DFT results

Q: What does PBEsol give for Zn2Cd4SSe5 (space group P3m1)?
A: The hole conductivity effective mass (directional harmonic mean) is 0.238 m0, the shear modulus (VRH average) is 17.90 GPa, the modulus of elasticity (Hill average) is 48.54 GPa, the C11 is 79.01 GPa and the C12 is 44.62 GPa.

Q: What does r2SCAN+D3(BJ) give for SiGeBi2Se6 (space group P31m)?
A: The hole conductivity effective mass (directional harmonic mean) is 0.538 m0, the Γ-point frequency of the computational cell's topmost phonon branch is 446.9 cm^-1 and the formation energy referenced to the P-31m phases of SiBiSe3 and GeBiSe3 is -1.631 meV atom⁻¹.

Task: estimate the SCAN+rVV10 result for Ga5AlAs4Sb2 (space group Pmm2).
Answer: hole conductivity effective mass (directional harmonic mean) 0.216 m0

Task: estimate the PBEsol result for LiNaCs2Se2 (space group P-4m2).
Answer: hole conductivity effective mass (directional harmonic mean) 0.967 m0, shear modulus (VRH average) 10.39 GPa, modulus of elasticity (Hill average) 26.70 GPa, C11 36.02 GPa and C12 11.39 GPa

Task: estimate the PBEsol result for Rb2Cs2OBr2 (space group I4/mmm) (remark: doubtful).
Answer: hole conductivity effective mass (directional harmonic mean) 1.246 m0

Q: What does vdW-DF3-opt2 give for NbCs3Se3Te (space group R3m)?
A: The hole conductivity effective mass (directional harmonic mean) is 1.589 m0.

Task: estimate the PBEsol result for TiMn2CdO6 (space group R3).
Answer: hole conductivity effective mass (directional harmonic mean) 0.609 m0, shear modulus (VRH average) 59.90 GPa, modulus of elasticity (Hill average) 161.4 GPa, C11 307.5 GPa, C12 163.8 GPa and C13 119.6 GPa

Q: What does mBJ give for Ge4S3Te (space group R3m)?
A: The hole conductivity effective mass (directional harmonic mean) is 0.410 m0.

Q: What does r2SCAN give for GaAl3Hg2Se4 (space group Cm)?
A: The hole conductivity effective mass (directional harmonic mean) is 0.582 m0, the Γ-point frequency of the computational cell's topmost phonon branch is 454.3 cm^-1 and the formation energy referenced to the C2/m phases of HgGa2Se2 and HgAl2Se2 is -5.788 meV atom⁻¹.

Q: What does PBEsol give for Ba2CuAgO3 (space group Cm) (remark: doubtful)?
A: The hole conductivity effective mass (directional harmonic mean) is 3.381 m0.

Q: What does r2SCAN give for SnCa2Te3 (space group Immm)?
A: The hole conductivity effective mass (directional harmonic mean) is 0.305 m0.

Q: What does r2SCAN give for AlGa6Sb7 (space group R3m)?
A: The hole conductivity effective mass (directional harmonic mean) is 0.074 m0.

Task: estimate the MS1 result for ScGe2TaO6 (space group Amm2).
Answer: hole conductivity effective mass (directional harmonic mean) 0.878 m0

Q: What does TASK give for In2SbP (space group P-4m2)?
A: The hole conductivity effective mass (directional harmonic mean) is 0.102 m0.

Task: estimate the LDA result for CsLi2Sb (space group Amm2) (remark: doubtful).
Answer: hole conductivity effective mass (directional harmonic mean) 0.367 m0

Task: estimate the HISS result for AgSbF6 (space group R-3) (remark: doubtful).
Answer: hole conductivity effective mass (directional harmonic mean) 3.369 m0

Task: estimate the LDA result for Zn2CdBeSe4 (space group Cm).
Answer: hole conductivity effective mass (directional harmonic mean) 0.257 m0

Task: estimate the PBEsol result for Al3PAs2 (space group P3m1).
Answer: hole conductivity effective mass (directional harmonic mean) 0.275 m0, shear modulus (VRH average) 41.40 GPa, modulus of elasticity (Hill average) 105.3 GPa, C11 140.1 GPa and C12 49.52 GPa

Q: What does PBEsol give for ScSb2InO6 (space group R3)?
A: The hole conductivity effective mass (directional harmonic mean) is 2.441 m0, the shear modulus (VRH average) is 29.29 GPa, the modulus of elasticity (Hill average) is 71.54 GPa, the C11 is 126.1 GPa, the C12 is 56.84 GPa and the C13 is 2.16 GPa.

Q: What does optB88-vdW give for Cu2HfBr6 (space group R-3) (remark: doubtful)?
A: The hole conductivity effective mass (directional harmonic mean) is 1.204 m0.

Task: estimate the PBEsol+D3 result for Ag2Au2Br3Cl5 (space group P1).
Answer: hole conductivity effective mass (directional harmonic mean) 1.388 m0

Q: What does TM give for ZnRb2GeTe4 (space group I-42m)?
A: The hole conductivity effective mass (directional harmonic mean) is 0.672 m0.

Task: estimate the r2SCAN result for ScTiNO2 (space group I212121).
Answer: hole conductivity effective mass (directional harmonic mean) 0.865 m0

Q: What does r2SCAN give for Sr4O2SBr2 (space group C2/m) (remark: doubtful)?
A: The hole conductivity effective mass (directional harmonic mean) is 1.265 m0.

Task: estimate the r2SCAN result for Sc2Se2O6ClF (space group Pm).
Answer: hole conductivity effective mass (directional harmonic mean) 3.402 m0 and Γ-point frequency of the computational cell's topmost phonon branch 881.8 cm^-1

Q: What does PBEsol give for Al6As5Sb (space group Pmm2)?
A: The hole conductivity effective mass (directional harmonic mean) is 0.331 m0, the shear modulus (VRH average) is 37.43 GPa, the modulus of elasticity (Hill average) is 94.97 GPa, the polycrystalline Poisson's ratio ν (Hill average) is 0.269 and the calculated Vickers hardness (empirical relation) is 5.652 GPa.

Task: estimate the r2SCAN+D3(BJ)-ATM result for InCa2SbO6 (space group C2/m).
Answer: hole conductivity effective mass (directional harmonic mean) 1.677 m0

Task: estimate the r2SCAN result for HgGa2Se2Te2 (space group C2).
Answer: hole conductivity effective mass (directional harmonic mean) 0.237 m0

Task: estimate the r2SCAN result for BaNa2SiTe4 (space group I-42m).
Answer: hole conductivity effective mass (directional harmonic mean) 0.734 m0

Task: estimate the r2SCAN result for Pb2MgSe3 (space group P-3m1) (biaxially strained by -1.2% in the (0001) plane).
Answer: hole conductivity effective mass (directional harmonic mean) 0.206 m0, E(ε) − E(0) 2.157 meV atom⁻¹ and direction-averaged in-plane stress σip (positive for tension) -1.076 GPa

Task: estimate the r2SCAN+rVV10 result for SnGe3Si6 (space group Imm2) (remark: doubtful: the gap is so narrow that the bands may be inverted).
Answer: hole conductivity effective mass (directional harmonic mean) 0.173 m0

Task: estimate the optB88-vdW result for Mg5BaP4 (space group P-3m1).
Answer: hole conductivity effective mass (directional harmonic mean) 0.294 m0, shear modulus (VRH average) 33.22 GPa, modulus of elasticity (Hill average) 83.81 GPa, C11 104.0 GPa and C12 45.53 GPa